DFT results

Within r²SCAN+rVV10, C24H18BrCo2KO8 (space group P-1) is found to have a nearest-neighbour H–C distance of 1.08 Å, a nearest-neighbour H–O distance of 1.12 Å, a nearest-neighbour C–O distance of 1.23 Å, a d_NN(C–C) of 1.42 Å, a nearest-neighbour Co–C distance of 2.01 Å and a nearest-neighbour H–Br distance of 2.63 Å.
Within r²SCAN, tetragonal AgPd₅Y₂ (space group I4/mmm) is found to have a nearest-neighbour Pd–Ag distance of 2.89 Å, a d_NN(Pd–Pd) of 2.89 Å and a nearest-neighbour Y–Pd distance of 2.89 Å.
Within r²SCAN+rVV10, monoclinic TiYCsS₄ (space group P2₁/m) is found to have a nearest-neighbour Ti–S distance of 2.20 Å, a nearest-neighbour Y–S distance of 2.77 Å and a nearest-neighbour Cs–S distance of 3.36 Å.
Ca6FeN5 (space group P63/mcm) was studied in r²SCAN, where its nearest-neighbour Fe–N distance equals 1.79 Å and its nearest-neighbour Ca–N distance equals 2.40 Å.
orthorhombic bismuth orthovanadate (space group Pnna) was studied in r²SCAN, where its nearest-neighbour V–O distance equals 1.67 Å and its nearest-neighbour Bi–O distance equals 2.15 Å.
Within r²SCAN, Zr8Fe2Ni (space group C2/m) is found to have a nearest-neighbour Zr–Fe distance of 2.31 Å and a nearest-neighbour Zr–Ni distance of 2.68 Å.
tetragonal Al₂Cu₂PdIrZr₂ (space group P4̄m2) was studied in r²SCAN, where its nearest-neighbour Cu–Al distance equals 2.72 Å, its nearest-neighbour Ir–Al distance equals 2.72 Å, its nearest-neighbour Zr–Cu distance equals 2.72 Å, its nearest-neighbour Zr–Ir distance equals 2.72 Å and its nearest-neighbour Zr–Pd distance equals 2.74 Å.
rhombohedral PbSrLi₂I₆ (space group R3) was studied in r²SCAN+rVV10, where its nearest-neighbour Li–I distance equals 2.94 Å, its nearest-neighbour Pb–I distance equals 3.23 Å and its nearest-neighbour Sr–I distance equals 3.25 Å.
tetragonal Sn₂GaPt₉ (space group P4/mmm) was studied in r²SCAN, where its nearest-neighbour Pt–Ga distance equals 2.76 Å, its d_NN(Pt–Pt) equals 2.76 Å and its nearest-neighbour Pt–Sn distance equals 2.82 Å.
Within r²SCAN+rVV10, K2Pm2ZrS6 (space group C2/m) is found to have a nearest-neighbour Zr–S distance of 2.59 Å, a nearest-neighbour Pm–S distance of 2.80 Å and a nearest-neighbour K–S distance of 3.16 Å.
Within r²SCAN, orthorhombic Nb₂AmCsO₇ (space group Pmc2₁) is found to have a nearest-neighbour Nb–O distance of 1.76 Å, a nearest-neighbour Am–O distance of 2.32 Å and a nearest-neighbour Cs–O distance of 3.02 Å.
Within r²SCAN, hexagonal VNdGe₃ (space group P6₃/mmc) is found to have a d_NN(Ge–Ge) of 2.54 Å, a nearest-neighbour V–Ge distance of 2.56 Å and a nearest-neighbour Nd–Ge distance of 3.12 Å.
orthorhombic ZnBa₃ (space group Cmcm) was studied in r²SCAN+rVV10, where its nearest-neighbour Ba–Zn distance equals 3.48 Å.
Within r²SCAN, Sr2Cu4InSn3 (space group P-4m2) is found to have a nearest-neighbour Cu–Sn distance of 2.60 Å, a nearest-neighbour Cu–In distance of 2.69 Å and a nearest-neighbour Sr–Sn distance of 3.43 Å.
Within r²SCAN, rhombohedral Al₄PtCeGe₂ (space group R3̄m) is found to have a nearest-neighbour Pt–Al distance of 2.52 Å, a nearest-neighbour Al–Ge distance of 2.59 Å and a nearest-neighbour Ce–Ge distance of 3.05 Å.
Within r²SCAN, hexagonal GaFeTb₃S₇ (space group P6₃) is found to have a nearest-neighbour Ga–S distance of 2.24 Å, a nearest-neighbour Fe–S distance of 2.48 Å and a nearest-neighbour Tb–S distance of 2.76 Å.
orthorhombic AlLu (space group Pbcm) was studied in r²SCAN, where its d_NN(Al–Al) equals 2.69 Å and its nearest-neighbour Lu–Al distance equals 2.97 Å.
Within r²SCAN, tetragonal Pt₄TiCa₂Si₃ (space group P4̄m2) is found to have a nearest-neighbour Pt–Si distance of 2.39 Å, a nearest-neighbour Ti–Pt distance of 2.54 Å and a nearest-neighbour Ca–Si distance of 3.11 Å.
triclinic C₈H₁₅AlN₄O₈P₂ (space group P1̄) was studied in r²SCAN+rVV10, where its nearest-neighbour O–H distance equals 1.03 Å, its nearest-neighbour N–H distance equals 1.04 Å, its nearest-neighbour C–H distance equals 1.08 Å, its nearest-neighbour C–N distance equals 1.33 Å, its nearest-neighbour P–O distance equals 1.49 Å and its nearest-neighbour Al–O distance equals 1.73 Å.
Within r²SCAN, GdV6Sn6 (space group P6/mmm) is found to have a d_NN(V–V) of 2.79 Å, a nearest-neighbour V–Sn distance of 2.80 Å and a nearest-neighbour Gd–Sn distance of 3.10 Å.
trigonal CuPd₂Sc₃ (space group P3̄m1) was studied in r²SCAN, where its nearest-neighbour Sc–Cu distance equals 2.81 Å and its nearest-neighbour Sc–Pd distance equals 2.82 Å.
Within r²SCAN, rhombohedral NbCr₃S₈ (space group R3̄m) is found to have a nearest-neighbour Cr–S distance of 2.37 Å and a nearest-neighbour Nb–S distance of 2.44 Å.
Within r²SCAN, orthorhombic Sn₃Pb₄Ce₃ (space group Cmmm) is found to have a d_NN(Sn–Sn) of 3.06 Å, a nearest-neighbour Ce–Sn distance of 3.32 Å, a d_NN(Pb–Pb) of 3.32 Å and a nearest-neighbour Ce–Pb distance of 3.36 Å.
SrAu2(SO4)4 (space group C2/m) was studied in r²SCAN, where its nearest-neighbour S–O distance equals 1.44 Å, its nearest-neighbour Au–O distance equals 2.00 Å and its nearest-neighbour Sr–O distance equals 2.57 Å.